First-principles data

At the DFT (PBEsol) level, Si₂N₂O (Cmc2₁) (-1.6% (100) biaxial strain) shows an elastic strain energy of 5.143 meV atom⁻¹ and a mean in-plane stress (negative in compression) of -4.281 GPa.
According to DFT (PBEsol), LiSb₃O₄Cl₂ (Amm2) (+1% (100) biaxial strain) has an elastic strain energy of 1.361 meV atom⁻¹ and a mean in-plane stress (negative in compression) of 1.309 GPa.
According to MS2, AlB₂N₂P (I-4m2) (+3% strain applied along the [001] axis) has an elastic strain energy of 8.865 meV atom⁻¹ and a uniaxial stress (tension positive) of 10.54 GPa.
At the PET-MAD-S 1.6+D3(BJ) (machine-learned potential) level, Cu₂SrTe₂ (I4/mmm) (+2.4% strain applied along the [100] axis) shows an elastic strain energy of 4.049 meV atom⁻¹ and a uniaxial stress (tension positive) of 2.222 GPa.